Nb₆C₅(11-1) [C2/m] contact on InP(110) [F-43m] by r2SCAN+rVV10 with HSE06 band edges (remark: this method failed a lab check: a barrier's change between two metals on one substrate) -> electron barrier 0.558 eV, hole barrier 0.824 eV
MoC(10-10) [P-6m2]/BaSnO₃(100) [Pm-3m] interface by r2SCAN+rVV10 -> shortest distance across 2.12 Å, interface dipole 1.03 eV
NaInSe₂(10-11) [R-3m]/RbErS₂(0001) [R-3m] interface by r2SCAN+rVV10 -> work of separation 0.819 J/m², shortest distance across 2.68 Å, interface dipole 2.52 eV
Ga on Cd2SeTe(001) by r2SCAN with HSE06 band edges (remark: this method failed a lab check: a barrier's change between two contacts on one III–V crystal; this method failed a lab check: a barrier's change between two nitrides or other such compounds on Si or Ge) -> electron barrier -0.0877 eV, hole barrier 1.18 eV
InTe(100) [Fm-3m]/KCl(100) [Fm-3m] interface, coincidence cell 2 by r2SCAN+rVV10 (remark: this method failed a lab check: work of separation) -> work of separation 0.222 J/m²
P63/m Si3N4(0001) on F-43m AlP(111)B, fit 2 by r2SCAN+rVV10 -> work of separation 2.65 J/m², shortest distance across 1.95 Å, interface dipole 0.581 eV
β-(Al₀.₁₂₅Ga₀.₈₇₅)₂O₃/β-(Al₀.₇₅In₀.₂₅)₂O₃ heterostructure on β-Al₀.₇₅In₀.₅Ga₀.₇₅O₃(001) by a dielectric-dependent hybrid + spin-orbit coupling -> electron barrier from the first layer into the second 0.644 eV, theoretical first layer's gap 4.95 eV, theoretical second layer's gap 5.99 eV
ZrSSe/PtTe₂ vdW heterojunction by r2SCAN+rVV10 with HSE06 band edges (remark: unreliable, as it has next to no gap) -> electron barrier from the lower sheet into the upper -0.673 eV
La(0001) [P6₃/mmc] contact on CaF₂(111) [Fm-3m] by r2SCAN+rVV10 with HSE06 band edges (remark: this method failed a lab check: a barrier's change between two metals on one substrate) -> electron barrier 1.76 eV, hole barrier 7.73 eV
Ta₂AlC(0001) [P6₃/mmc] contact on AlN(11-20) [P6₃mc], coincidence cell 3 by r2SCAN+rVV10 with HSE06 band edges (remark: this method failed a lab check: a barrier's change between two metals on one substrate) -> electron barrier 2.16 eV, hole barrier 3.49 eV
MgCu₂(111) [Fd-3m]/CaSe(100) [Fm-3m] interface by r2SCAN+rVV10 -> shortest distance across 2.46 Å, interface dipole 1.51 eV
I4/mcm FeSn2(100) on P63mc GaN(10-10) by r2SCAN+rVV10 -> shortest distance across 1.95 Å, interface dipole -0.503 eV
PtCoO₂(0001) [R-3m]/Ti(0001) [P6₃/mmc] interface, coincidence cell 3 by r2SCAN+rVV10 -> work of separation 8.34 J/m², shortest distance across 2.59 Å, contact potential 0.225 eV
ThMg₂Si₂ (P4/mmm) by DFT (r2SCAN) -> formation energy -0.45 eV per atom
Ho on top of BeTe(001) by DFT (r2SCAN) -> interface energy -1.21 J/m²
In₀.₅Al₀.₁₈₇₅Ga₀.₃₁₂₅As/InAlAs (50% In) heterostructure on InP(001) by HSE06 + spin-orbit coupling -> electron barrier from the first layer into the second 0.330 eV, hole barrier from the first layer into the second 0.169 eV, theoretical first layer's gap 0.931 eV, theoretical second layer's gap 1.43 eV
Fm-3m BaO(100) on Pnma SrSnO3(010) by r2SCAN+rVV10 with HSE06 band edges -> valence offset (film less substrate) 0.616 eV, conduction offset (film less substrate) 0.269 eV
interface between AgPt and amorphous Al₂O₃ by r2SCAN with HSE06 band edges (remark: a learned potential made the glass; doubtful) -> hole barrier 4.01 eV
GaSb/In₀.₀₆₂₅Al₀.₉₃₇₅As₀.₅₆₂₅Sb₀.₄₃₇₅ heterostructure on GaSb(001) by HSE06 + spin-orbit coupling -> electron barrier from the first layer into the second 0.130 eV, hole barrier from the first layer into the second 0.566 eV, theoretical first layer's gap 0.589 eV, theoretical second layer's gap 1.28 eV
Pt(111) [Fm-3m]/TiGe₂(111) [Fddd] interface by r2SCAN+rVV10 -> work of separation 3.60 J/m², shortest distance across 2.31 Å, contact potential 1.34 eV
SnS₂(0001) [P-3m1]/YCuO₂(11-20) [P6₃/mmc] heterostructure by r2SCAN+rVV10 with HSE06 band edges -> valence offset (film less substrate) -0.933 eV, conduction offset (film less substrate) -2.58 eV
BaCu₂O₂(100) [I4₁/amd]/SnNb₂O₆(100) [C2/c] heterostructure by r2SCAN+rVV10 with HSE06 band edges -> valence offset (film less substrate) 0.919 eV, conduction offset (film less substrate) 1.02 eV
Fd-3m ZnGa2O4(110) on Fd-3m MgAl2O4(110) by r2SCAN+rVV10 with HSE06 band edges -> valence offset (film less substrate) 0.261 eV, conduction offset (film less substrate) -2.59 eV
KCl(110) [Fm-3m]/Zn₂SnO₄(010) [Imma] [spinel (110)] heterostructure, coincidence cell 3 by r2SCAN+rVV10 with HSE06 band edges -> valence offset (film less substrate) -1.42 eV, conduction offset (film less substrate) 2.36 eV